Calculations on Ba2Zn2SbAsF2 [P4mm] with r²SCAN yield an energy above hull of 10 meV/atom, a cohesive energy of 3.83 eV/atom, a density of 5.82 g/cm³ and a formation energy with spin-orbit coupling of -2.055 eV/atom.

Calculations on Ca3TbTi4O12 [Pm] with HSE06 (remark: 4f levels left out) yield a calculated gap of one spin of 4.57 eV.